Calculated properties

1. Al₃NiPt (space group P3m1): r²SCAN electronic DOS in a window of about ±0.2 eV centered on the Fermi energy 0.190 states/eV per atom
2. Ag₂GeZn (space group F-43m), on the lattice of Li2ZnGe: PBEsol+D3(BJ) electronic DOS in a window of about ±0.2 eV centered on the Fermi energy 0.403 states/eV per atom, mean magnitude of the group velocity on the Fermi surface 7.180 10⁵ m/s
3. α-CW: PBE electronic DOS in a window of about ±0.2 eV centered on the Fermi energy 0.145 states/eV per atom, direction-averaged Drude plasma frequency 3.129 eV, in-plane Drude plasma frequency 3.154 eV, Drude ħω_p (c-axis component) 3.079 eV, ⟨ρλ⟩ (orientational average) 26.72 10⁻¹⁶ Ω m², ab-plane ρ × λ 25.38 10⁻¹⁶ Ω m²
4. CY₂ (space group R-3m), -1% biaxial strain in the (0001) plane: PBEsol electronic DOS in a window of about ±0.2 eV centered on the Fermi energy 0.886 states/eV per atom, mean magnitude of the group velocity on the Fermi surface 2.317 10⁵ m/s, direction-averaged Drude plasma frequency 2.688 eV, in-plane Drude plasma frequency 3.018 eV, Drude ħω_p (c-axis component) 1.861 eV, ⟨ρλ⟩ (orientational average) 17.43 10⁻¹⁶ Ω m²
5. AgNi₂Sn (space group Fm-3m): PBEsol electronic DOS in a window of about ±0.2 eV centered on the Fermi energy 0.556 states/eV per atom, mean magnitude of the group velocity on the Fermi surface 6.247 10⁵ m/s, Hill shear modulus 34.59 GPa, Hill-averaged Young's modulus 96.83 GPa, elastic stiffness coefficient c11 170.9 GPa, elastic stiffness coefficient c12 156.3 GPa
6. L12 Al₃Sc: r²SCAN electronic DOS in a window of about ±0.2 eV centered on the Fermi energy 0.301 states/eV per atom, mean magnitude of the group velocity on the Fermi surface 7.839 10⁵ m/s, direction-averaged Drude plasma frequency 5.912 eV, ⟨ρλ⟩ (orientational average) 13.27 10⁻¹⁶ Ω m²
7. B2 ScAg (space group Pm-3m): PBEsol electronic DOS in a window of about ±0.2 eV centered on the Fermi energy 0.837 states/eV per atom, mean magnitude of the group velocity on the Fermi surface 4.460 10⁵ m/s, direction-averaged Drude plasma frequency 5.011 eV, ⟨ρλ⟩ (orientational average) 10.27 10⁻¹⁶ Ω m²
8. N₄NbTiZr₂ (space group P4/mmm): PBEsol electronic DOS in a window of about ±0.2 eV centered on the Fermi energy 0.400 states/eV per atom, Hill shear modulus 167.1 GPa, Hill-averaged Young's modulus 420.3 GPa, elastic stiffness coefficient c11 601.8 GPa, elastic stiffness coefficient c12 135.0 GPa, elastic stiffness coefficient c13 132.2 GPa
9. LaBi3 (space group Pm-3m): r²SCAN electronic DOS in a window of about ±0.2 eV centered on the Fermi energy 0.536 states/eV per atom
10. NbZn2 (space group Fd-3m), on the lattice of ZrZn2: r²SCAN electronic DOS in a window of about ±0.2 eV centered on the Fermi energy 0.451 states/eV per atom
11. H₂Ti (space group I4/mmm), on the lattice of ZrH2: PBE electronic DOS in a window of about ±0.2 eV centered on the Fermi energy 0.426 states/eV per atom, mean magnitude of the group velocity on the Fermi surface 2.223 10⁵ m/s
12. cubic Laves phase HfZn₂: revPBE electronic DOS in a window of about ±0.2 eV centered on the Fermi energy 1.144 states/eV per atom
13. CaHScSi (space group P-6m2): PBEsol electronic DOS in a window of about ±0.2 eV centered on the Fermi energy 0.140 states/eV per atom, Hill shear modulus 26.44 GPa, Hill-averaged Young's modulus 69.04 GPa, Hill-averaged Poisson ratio 0.306, polycrystalline longitudinal sound velocity 6.079 km/s, transverse wave speed cT in a polycrystalline solid 3.215 km/s
14. Co2P (space group Fm-3m): PBE electronic DOS in a window of about ±0.2 eV centered on the Fermi energy 0.548 states/eV per atom, mean magnitude of the group velocity on the Fermi surface 4.712 10⁵ m/s
15. B2 CdSr: PBE+SOC electronic DOS in a window of about ±0.2 eV centered on the Fermi energy 0.696 states/eV per atom, mean magnitude of the group velocity on the Fermi surface 5.746 10⁵ m/s
16. Au₃Pb (space group Pm-3m), on the lattice of Pd3Pb: vdW-DF electronic DOS in a window of about ±0.2 eV centered on the Fermi energy 0.312 states/eV per atom
17. Al₂Pt (space group I4/mmm): rVV10 electronic DOS in a window of about ±0.2 eV centered on the Fermi energy 0.250 states/eV per atom, mean magnitude of the group velocity on the Fermi surface 9.507 10⁵ m/s
18. D022 Al₃Nb (space group I4/mmm), at 5 GPa: LDA electronic DOS in a window of about ±0.2 eV centered on the Fermi energy 0.128 states/eV per atom
19. CuAl (space group P63/mmc): PW91 electronic DOS in a window of about ±0.2 eV centered on the Fermi energy 0.325 states/eV per atom, mean magnitude of the group velocity on the Fermi surface 7.493 10⁵ m/s
20. δ-WN (space group P-6m2): PBEsol electronic DOS in a window of about ±0.2 eV centered on the Fermi energy 0.492 states/eV per atom, mean magnitude of the group velocity on the Fermi surface 7.331 10⁵ m/s, Hill shear modulus 180.8 GPa, Hill-averaged Young's modulus 472.5 GPa, elastic stiffness coefficient c11 687.1 GPa, elastic stiffness coefficient c12 209.9 GPa; vs experiment: WN (phase not stated): Young's modulus 390 GPa (single crystal)
21. AlB2-type B₂Ti (space group P6/mmm), +1% biaxial strain in the (0001) plane: PBE electronic DOS in a window of about ±0.2 eV centered on the Fermi energy 0.136 states/eV per atom, direction-averaged Drude plasma frequency 3.382 eV, Drude ħω_p (c-axis component) 3.201 eV, ⟨ρλ⟩ (orientational average) 24.64 10⁻¹⁶ Ω m², ab-plane ρ × λ 23.07 10⁻¹⁶ Ω m², ρλ product along [001] 28.50 10⁻¹⁶ Ω m²
22. GePdPt (space group I-4m2): WC electronic DOS in a window of about ±0.2 eV centered on the Fermi energy 0.276 states/eV per atom, mean magnitude of the group velocity on the Fermi surface 9.777 10⁵ m/s
23. NV (space group P-62m): WC electronic DOS in a window of about ±0.2 eV centered on the Fermi energy 0.278 states/eV per atom
24. fluorite-type H₂Lu (space group Fm-3m), at 4 GPa: r²SCAN electronic DOS in a window of about ±0.2 eV centered on the Fermi energy 0.176 states/eV per atom, mean magnitude of the group velocity on the Fermi surface 7.793 10⁵ m/s, direction-averaged Drude plasma frequency 5.367 eV, ⟨ρλ⟩ (orientational average) 13.58 10⁻¹⁶ Ω m²